DFT (PBEsol) run on ordered AlP0.2As0.8 (R-3m), +2.4% strain applied along the [0001] axis finished: electronic DOS in a window of about ±0.2 eV centered on the Fermi energy = 0.349 states/eV per atom, E(ε) − E(0) = 2.447 meV per atom, σ (uniaxial, tension positive) = 1.989 GPa